Simulation summary

According to PBE+D3(BJ), trigonal NbSeTe [P3m1, #156] (under biaxial strain of -1.2% in the (0001) plane) has a lattice constant a of 3.480 angstrom, a c of 25.80 angstrom, a theoretical density of 7.350 g/cc, a mean nearest-neighbour (NN) spacing of 2.668 angstrom, a shortest Se–neighbor distance in the first coordination shell of 2.590 angstrom and a d$_{max}$ from Se to its first coordination shell of 2.614 angstrom.